Computed values

Q: What does DFT-LDA give for an α-In2Se3-type monolayer of In2S3 in its polar form (the polar form is taken with its fourfold metal below and sixfold above, in an applied vertical field D/ε0, positive upward, atoms held fixed, steps are vacuum above minus below, without the applied field's own drop) (remark: not checked against measurements)?
A: The electrostatic potential jump at a displacement field of 2 V/nm is 28.5 mV.

Q: What does r²SCAN+rVV10 give for a 180°-twisted SnSe2 bilayer with AbC AcB stacking (sites lettered from the bottom, anions in capitals, in an applied vertical field D/ε0, positive upward, atoms held fixed, steps are vacuum above minus below, without the applied field's own drop) (remark: not checked against measurements)?
A: The electrostatic potential jump at a displacement field of 2 V/nm is 2144.5 mV.

Task: estimate the DFT-LDA result for an R-stacked bilayer of trigonal prismatic MoS2 with the top-layer anions directly above the bottom-layer metal atoms (sites lettered from the bottom, anions in capitals, in an applied vertical field D/ε0, positive upward, atoms held fixed, steps are vacuum above minus below, without the applied field's own drop) (remark: not checked against measurements).
Answer: electrostatic potential jump at a displacement field of 2 V/nm 1988.2 mV

Q: What does rev-vdW-DF2 give for an R-type MoSi2N4 bilayer with AbBcBbA BcCaCcB stacking (sites lettered from the bottom, anions in capitals, in an applied vertical field D/ε0, positive upward, atoms held fixed, steps are vacuum above minus below, without the applied field's own drop) (remark: not checked against measurements)?
A: The electrostatic potential jump at a displacement field of 2 V/nm is 3269.1 mV.

Task: estimate the DFT-LDA result for 1L-WS2 on 1L-MoS2 (R-type, AbA BcB) (sites lettered from the bottom, anions in capitals, strained to a common lattice, in an applied vertical field D/ε0, positive upward, atoms held fixed, steps are vacuum above minus below, without the applied field's own drop) (remark: not checked against measurements).
Answer: electrostatic potential jump at a displacement field of 2 V/nm 2029.3 mV

Task: estimate the rev-vdW-DF2 result for a 180°-twisted PtSe2 bilayer with AbC AcB stacking (sites lettered from the bottom, anions in capitals, in an applied vertical field D/ε0, positive upward, atoms held fixed, steps are vacuum above minus below, without the applied field's own drop) (remark: not checked against measurements).
Answer: electrostatic potential jump at a displacement field of 2 V/nm 2117.4 mV

Q: What does r²SCAN+rVV10 give for a 3-layer MoSe2 slab with the stacking sequence AbA BcB AbA (sites lettered from the bottom, anions in capitals, in an applied vertical field D/ε0, positive upward, atoms held fixed, steps are vacuum above minus below, without the applied field's own drop) (remark: not checked against measurements)?
A: The electrostatic potential jump at a displacement field of 2 V/nm is 3343.6 mV.

Task: estimate the r²SCAN+rVV10 result for a bilayer of α-In2Se3 (fourfold side down) on α-In2Se3 (fourfold side up) in AcBbA BcCaB stacking (sites lettered from the bottom, anions in capitals, in an applied vertical field D/ε0, positive upward, atoms held fixed, steps are vacuum above minus below, without the applied field's own drop) (remark: not checked against measurements).
Answer: electrostatic potential jump at a displacement field of 2 V/nm 3364.5 mV

Q: What does r²SCAN+rVV10 give for a parallel bilayer of InSe in AbbA BccB stacking (sites lettered from the bottom, anions in capitals, in an applied vertical field D/ε0, positive upward, atoms held fixed, steps are vacuum above minus below, without the applied field's own drop) (remark: not checked against measurements)?
A: The electrostatic potential jump at a displacement field of 2 V/nm is 2873.2 mV.

Task: estimate the DFT-LDA result for a van der Waals stack of 3 WSe2 monolayers in an AbA–CaC–AbA arrangement (sites lettered from the bottom, anions in capitals, in an applied vertical field D/ε0, positive upward, atoms held fixed, steps are vacuum above minus below, without the applied field's own drop) (remark: not checked against measurements).
Answer: electrostatic potential jump at a displacement field of 2 V/nm 3372.7 mV

Q: What does r²SCAN+rVV10 give for a 3-layer stack of WS2 in AbA BcB CaC stacking (sites lettered from the bottom, anions in capitals, in an applied vertical field D/ε0, positive upward, atoms held fixed, steps are vacuum above minus below, without the applied field's own drop) (remark: not checked against measurements)?
A: The electrostatic potential jump at a displacement field of 2 V/nm is 2951.1 mV.

Q: What does DFT-LDA give for a 180°-twisted PtS2 bilayer with AbC AcB stacking (sites lettered from the bottom, anions in capitals, in an applied vertical field D/ε0, positive upward, atoms held fixed, steps are vacuum above minus below, without the applied field's own drop) (remark: not checked against measurements)?
A: The electrostatic potential jump at a displacement field of 2 V/nm is 1953.3 mV.

Q: What does DFT-LDA give for a van der Waals stack of two identically oriented H-MoTe2 monolayers arranged as AbA BcB (sites lettered from the bottom, anions in capitals, in an applied vertical field D/ε0, positive upward, atoms held fixed, steps are vacuum above minus below, without the applied field's own drop) (remark: not checked against measurements)?
A: The electrostatic potential jump at a displacement field of 2 V/nm is 2459.6 mV.

Task: estimate the rev-vdW-DF2 result for a bilayer of WSSe (Se-W-S from the bottom) on WSSe (S-W-Se from the bottom) in AbA BcB stacking (sites lettered from the bottom, anions in capitals, in an applied vertical field D/ε0, positive upward, atoms held fixed, steps are vacuum above minus below, without the applied field's own drop) (remark: not checked against measurements).
Answer: electrostatic potential jump at a displacement field of 2 V/nm 2129.3 mV

Q: What does DFT-LDA give for 2L BN (parallel, Ab/Bc) (sites lettered from the bottom, anions in capitals, in an applied vertical field D/ε0, positive upward, atoms held fixed, steps are vacuum above minus below, without the applied field's own drop) (remark: not checked against measurements)?
A: The electrostatic potential jump at a displacement field of 2 V/nm is 983.8 mV.